r2SCAN gives a (111)-oriented surface of half-Heusler YPdSb [F-43m, No. 216] (Y termination above Pd, from the bulk band edges) an E_vac − E_VBM of 3.0 eV.

HSE06 gives a (100)-oriented surface of Cs2ZnBr4 [Pnma, No. 62] (Cs termination above 2 Br, Br, Zn and Cs, from the bulk band edges) an electron affinity (EA) of 1.9 eV.

r2SCAN gives a (100)-oriented surface of WMo [Fd-3m, No. 227] (WMo termination above WMo) an electron work function of 3.9 eV.

r2SCAN predicts that a (100)-oriented surface of Nb21S8 [I4/m, No. 87] (Nb termination above S) has a vertical relaxation of surface niobium (negative towards the centre of the slab) of -0.21 Å.

r²SCAN with HSE06 band edges predicts that a phosphorus atom occupying a germanium lattice site (PGe) in Ca3Ge4 [P6_3/m, No. 176] (Wyckoff 2d, x = 2/3, y = 1/3, z = 0.25) has a number of unpaired electrons in the +1 charge state of 0.00 and a number of unpaired electrons in the 0 charge state of 1.

r²SCAN with HSE06 band edges gives a holmium atom occupying a calcium lattice site (HoCa) in Sr5CaAl2O8F2 [Fmm2, No. 42] (at the defect's most favorable μ limit) (remark: further charges may be stable) a formation energy with the Fermi level at midgap of -0.32 eV.

PBE0 gives the germanium-hafnium pair (GeAl–HfAl) in alpha-Al2O3 [R-3c, No. 167] a (0/+2) thermodynamic transition level above the valence band edge of 5.09 eV, a (−1/0) thermodynamic transition level above the valence band edge of 7.15 eV and a (−2/−1) thermodynamic transition level above the valence band edge of 7.30 eV.

r2SCAN predicts that Ar migration by the interstitial mechanism in GeO2 (rutile, charge 0) (remark: this method missed its lab check) has an E_mig for diffusion along [0 0 1] of 0.20 eV.

HSE06 predicts that a (110)-oriented surface of Rb2PuO2Cl4 [C2/m, No. 12] (Cl termination above Rb, from the bulk band edges) has an electron affinity (EA) of 4.5 eV.

r2SCAN predicts that the (010) surface of AgAuS4 [P2/c] (ending in Ag over 2 S) has a surface energy γ of 0.3 J/m^2.

HSE06 gives a disordered solid solution of CuAlxIn1−xS2 (x = 0.125) [I-42d, No. 122] a computed E_gap with SO coupling of 1.36 eV and a computed band-gap bowing of 0.61 eV.

r²SCAN+rVV10 gives a (100)-oriented surface of Sr3Ag4Sb4 [Immm, No. 71] (Sr3Ag4Sb4 termination above Sr3Ag4Sb4) an azimuthally averaged tensile surface stress of 0.8 N/m.